{"compound": "cubic RbNiF3", "space_group": "Pm-3m", "method": "DFT (HSE06)", "band gap of the HSE06 run from which G0W0 starts [eV]": 6.17}
{"compound": "Na3Cu2FeO6", "space_group": "C2/m", "method": "DFT (HSE06)", "band gap of the HSE06 run from which G0W0 starts [eV]": 1.77}